Simulation summary

With DFT (PBEsol), we obtain for In2Ga2AsSb3 (Cm) (+1% biaxial strain in the (001) plane) a total energy per atom referenced to zero strain of 1.520 meV per atom and a mean in-plane stress σ$_{∥}$ (positive = tensile) of 0.795 GPa.